{"formula": "HfGeSi4N8", "sg": "Pm", "case": "-1.2% biaxial strain in the (001) plane", "xc": "DFT-PBEsol", "lattice constant a [Å]": 7.709, "lattice constant b [Å]": 2.979, "lattice constant c [Å]": 7.836, "density [g/cm³]": 4.902, "mean distance to the nearest neighbour [Å]": 1.756, "shortest distance from Hf to its first shell of neighbours [Å]": 1.944}